| Compound | Case | Theory | Remark | O 1s XPS peak position on a binding-energy scale zeroed at the adsorbate-free surface's vacuum level and calibrated with one measured line [eV] | XPS chemical shift of O 1s from the substrate component [eV] |
|---|---|---|---|---|---|
| hydroxylated wurtzite ZnO(0001) (5.6 bridging OH/nm²) | surface O atom (bonded to H and 2 Zn; accepting an H bond from N; 0.3 Å above the adsorbate-free surface's top heavy atom; one of 2 alike) beside intact adsorbed aniline, adsorption density 0.92 nm⁻² | HSE06 ΔSCF on r2SCAN+rVV10 geometries | the slab has an unscreened polarization field; the slab's own field lowers the top's lines by roughly 0.2 eV against the substrate's; a bond of the surface opens | 534.33 | 1.21 |
| α-cristobalite SiO2(101) with 4.9 single silanols per nm² | surface O atom (bonded to H and Si, and to In of the adsorbate; level with the adsorbate-free surface's top heavy atom) beside the adsorbed product of the step O-InMe2* + O3 → O-InMe(OOOMe)* (earlier: InMe3 binds at O-H and loses Me as CH4), coverage 0.61 per nm² | PBEsol ΔSCF on r2SCAN+rVV10 geometries | its lab check passed, but had no case like this; the product may have lower forms | 539.30 | 1.36 |